We ran AK13 on CdHgMg4S4Se2 (Pm, no. 6) and found that its electron effective mass m* is 0.40 m0.
We ran DFT-r2SCAN on a (100)-oriented ordered Mg0.25Zn0.75O surface (I4/mmm, no. 139) (thickness t = 4.3 Å) and found that its specific surface energy is 0.90 J m-2.